Computed values

According to MACE-MPA-0 (machine-learned potential), molybdenum chromium ruthenium nitride (Mo₂CrRuN₄) in P3̄m1 (remark: without LO-TO splitting) has a highest phonon wavenumber at q = 0 (without LO–TO splitting) of 553 1/cm.

At the DFT-PBEsol level, a neutral N interstitial in HfTa5N6 in P-3m1 (48-atom cell) shows a density of states within about 0.4 eV of the Fermi energy of 0.304 states/eV per atom.

According to DFT-PBEsol, a neutral vacancy on the Ca sublattice (V_Ca) (9-fold site) in calcium bismuth sulfide (Ca₈Bi₅S) in I4̄ (28-atom supercell, elemental reference states) (remark: doubtful: a reported test of magnetic order or of stability may not show what is said of it) has a defect formation enthalpy ΔH_f of 2.42 eV.

According to HISS, the (110) facet of rubidium arsenide (Rb₃As₂) in C2/c (film thickness 18.9 Å) has a vacuum work function of 1.91 eV.